DFT results

Within r²SCAN, BaVTeO6 (P-31c, No. 163) (temp. 600 K) is found to have a cubic anharmonic force as a percentage of the harmonic force at classical thermal displacements of 20, a Γ_4ph as a percentage of Γ_total for heat-carrying phonons of 11 and a wave-like tunneling share of κL in percent of 23. PbFeP2O7 (P21/c, No. 14) (temp. 300 K) was studied in r2SCAN+U, where its cubic anharmonic force as a percentage of the harmonic force at classical thermal displacements equals 13, its Γ_4ph as a percentage of Γ_total for heat-carrying phonons equals 13 and its wave-like tunneling share of κL in percent equals 33. wurtz-stannite Cu2MnSiS4 (temp. 300 K) was studied in r²SCAN, where its cubic anharmonic force as a percentage of the harmonic force at classical thermal displacements equals 21, its Γ_4ph as a percentage of Γ_total for heat-carrying phonons equals 13 and its wave-like tunneling share of κL in percent equals 4. Pr2O2(CN2) (P-3m1, No. 164) (temp. 300 K) was studied in r²SCAN, where its cubic anharmonic force as a percentage of the harmonic force at classical thermal displacements equals 16, its Γ_4ph as a percentage of Γ_total for heat-carrying phonons equals 18 and its wave-like tunneling share of κL in percent equals 4. SnSb4Te7 (P-3m1, No. 164) (temp. 300 K) was studied in r2SCAN+rVV10, where its cubic anharmonic force as a percentage of the harmonic force at classical thermal displacements equals 21, its Γ_4ph as a percentage of Γ_total for heat-carrying phonons equals 10 and its wave-like tunneling share of κL in percent equals 19. Within r²SCAN, La13Gd3O24 (C2, No. 5) (temp. 600 K) is found to have a cubic anharmonic force as a percentage of the harmonic force at classical thermal displacements of 22, a Γ_4ph as a percentage of Γ_total for heat-carrying phonons of 5 and a wave-like tunneling share of κL in percent of 22. Within r2SCAN+U, Ni2PdO4 (Cmmm) (at 300 K) is found to have a cubic anharmonic force as a percentage of the harmonic force at classical thermal displacements of 14, a Γ_4ph as a percentage of Γ_total for heat-carrying phonons of 5 and a wave-like tunneling share of κL in percent of 1. Zn4SeS3 (R3m) (at 600 K) was studied in r²SCAN, where its cubic anharmonic force as a percentage of the harmonic force at classical thermal displacements equals 30, its Γ_4ph as a percentage of Γ_total for heat-carrying phonons equals 24 and its wave-like tunneling share of κL in percent equals 3. Within r²SCAN, half-Heusler HoNiBi (temp. 600 K) is found to have a cubic anharmonic force as a percentage of the harmonic force at classical thermal displacements of 21, a Γ_4ph as a percentage of Γ_total for heat-carrying phonons of 12 and a wave-like tunneling share of κL in percent of 2. Sr2MgBiSb (Cmc21, No. 36) (temp. 300 K) was studied in r2SCAN+rVV10, where its cubic anharmonic force as a percentage of the harmonic force at classical thermal displacements equals 19, its Γ_4ph as a percentage of Γ_total for heat-carrying phonons equals 6 and its wave-like tunneling share of κL in percent equals 4. HoP5 (holmium pentaphosphide) (P21/m, No. 11) (temp. 300 K) was studied in r²SCAN, where its cubic anharmonic force as a percentage of the harmonic force at classical thermal displacements equals 16, its Γ_4ph as a percentage of Γ_total for heat-carrying phonons equals 3 and its wave-like tunneling share of κL in percent equals 1. BiTeO4 (C2, No. 5) (temp. 600 K) was studied in r²SCAN, where its cubic anharmonic force as a percentage of the harmonic force at classical thermal displacements equals 19, its Γ_4ph as a percentage of Γ_total for heat-carrying phonons equals 22 and its wave-like tunneling share of κL in percent equals 70. Within r²SCAN, Li2O2 (P-6m2) (at 300 K) is found to have a cubic anharmonic force as a percentage of the harmonic force at classical thermal displacements of 28, a Γ_4ph as a percentage of Γ_total for heat-carrying phonons of 20 and a wave-like tunneling share of κL in percent of 9. Within r²SCAN, CaAu2(SO4)4 (C2/m) (at 600 K) is found to have a cubic anharmonic force as a percentage of the harmonic force at classical thermal displacements of 18, a Γ_4ph as a percentage of Γ_total for heat-carrying phonons of 25 and a wave-like tunneling share of κL in percent of 27. Within r²SCAN, Li3Y(BO3)2 (P21/c, No. 14) (temp. 300 K) is found to have a cubic anharmonic force as a percentage of the harmonic force at classical thermal displacements of 14, a Γ_4ph as a percentage of Γ_total for heat-carrying phonons of 8 and a wave-like tunneling share of κL in percent of 17. Li6UO6 (hexalithium uranate) (R-3m, No. 166) (temp. 600 K) was studied in r²SCAN, where its cubic anharmonic force as a percentage of the harmonic force at classical thermal displacements equals 22, its Γ_4ph as a percentage of Γ_total for heat-carrying phonons equals 11 and its wave-like tunneling share of κL in percent equals 14. Within r²SCAN, InAl2N3 (Cc, No. 9) (temp. 600 K) is found to have a cubic anharmonic force as a percentage of the harmonic force at classical thermal displacements of 19, a Γ_4ph as a percentage of Γ_total for heat-carrying phonons of 5 and a wave-like tunneling share of κL in percent of 1. Within r²SCAN, Ti2Pt2InBi (I-42d, No. 122) (temp. 300 K) is found to have a cubic anharmonic force as a percentage of the harmonic force at classical thermal displacements of 16, a Γ_4ph as a percentage of Γ_total for heat-carrying phonons of 6 and a wave-like tunneling share of κL in percent of 2. CsAgNpS3 (Cmcm, No. 63) (temp. 300 K) was studied in r2SCAN+rVV10, where its cubic anharmonic force as a percentage of the harmonic force at classical thermal displacements equals 21, its Γ_4ph as a percentage of Γ_total for heat-carrying phonons equals 13 and its wave-like tunneling share of κL in percent equals 3. ZnAl4As4Se (R3m) (at 300 K) was studied in r²SCAN, where its cubic anharmonic force as a percentage of the harmonic force at classical thermal displacements equals 16, its Γ_4ph as a percentage of Γ_total for heat-carrying phonons equals 12 and its wave-like tunneling share of κL in percent equals 0.00. Within r2SCAN+U, Bi3CoO7 (Ama2, No. 40) (temp. 600 K) is found to have a cubic anharmonic force as a percentage of the harmonic force at classical thermal displacements of 21, a Γ_4ph as a percentage of Γ_total for heat-carrying phonons of 12 and a wave-like tunneling share of κL in percent of 44. Within r²SCAN, CuMg30AlO32 (P4/mmm, No. 123) (temp. 300 K) is found to have a cubic anharmonic force as a percentage of the harmonic force at classical thermal displacements of 12 and a Γ_4ph as a percentage of Γ_total for heat-carrying phonons of 5. La2Zn2SbAsO2 (P4mm, No. 99) (temp. 300 K) was studied in r²SCAN, where its cubic anharmonic force as a percentage of the harmonic force at classical thermal displacements equals 18, its Γ_4ph as a percentage of Γ_total for heat-carrying phonons equals 8 and its wave-like tunneling share of κL in percent equals 3. Ti5Si4 (P41212) (at 600 K) was studied in r²SCAN, where its cubic anharmonic force as a percentage of the harmonic force at classical thermal displacements equals 18, its Γ_4ph as a percentage of Γ_total for heat-carrying phonons equals 5 and its wave-like tunneling share of κL in percent equals 11. Within r²SCAN, Ca5In2P6 (Pbam, No. 55) (temp. 600 K) is found to have a cubic anharmonic force as a percentage of the harmonic force at classical thermal displacements of 27, a Γ_4ph as a percentage of Γ_total for heat-carrying phonons of 11 and a wave-like tunneling share of κL in percent of 20. KPrSiS4 (P21, No. 4) (temp. 300 K) was studied in r2SCAN+rVV10, where its cubic anharmonic force as a percentage of the harmonic force at classical thermal displacements equals 18, its Γ_4ph as a percentage of Γ_total for heat-carrying phonons equals 8 and its wave-like tunneling share of κL in percent equals 13. ordered Mg0.5Zn0.5O (P3m1, No. 156) (temp. 600 K) was studied in r²SCAN, where its cubic anharmonic force as a percentage of the harmonic force at classical thermal displacements equals 29, its Γ_4ph as a percentage of Γ_total for heat-carrying phonons equals 14 and its wave-like tunneling share of κL in percent equals 1. Within r2SCAN+U, Sr6ScCr(BO3)6 (R-3, No. 148) (temp. 600 K) is found to have a cubic anharmonic force as a percentage of the harmonic force at classical thermal displacements of 19, a Γ_4ph as a percentage of Γ_total for heat-carrying phonons of 11 and a wave-like tunneling share of κL in percent of 33. MnSiO3 (manganese metasilicate) (Pbcn, No. 60) (temp. 600 K) was studied in r2SCAN+U, where its cubic anharmonic force as a percentage of the harmonic force at classical thermal displacements equals 20, its Γ_4ph as a percentage of Γ_total for heat-carrying phonons equals 26 and its wave-like tunneling share of κL in percent equals 56. Gd2NBr3 (P-1) (at 600 K) was studied in r2SCAN+rVV10, where its cubic anharmonic force as a percentage of the harmonic force at classical thermal displacements equals 23, its Γ_4ph as a percentage of Γ_total for heat-carrying phonons equals 16 and its wave-like tunneling share of κL in percent equals 44. Within r²SCAN, HfZr2Pt4Sb4 (I-42m, No. 121) (temp. 300 K) is found to have a cubic anharmonic force as a percentage of the harmonic force at classical thermal displacements of 14, a Γ_4ph as a percentage of Γ_total for heat-carrying phonons of 3 and a wave-like tunneling share of κL in percent of 1. Within r2SCAN+rVV10, VW4Se10 (R3m, No. 160) (temp. 600 K) is found to have a cubic anharmonic force as a percentage of the harmonic force at classical thermal displacements of 18, a Γ_4ph as a percentage of Γ_total for heat-carrying phonons of 6 and a wave-like tunneling share of κL in percent of 0.00.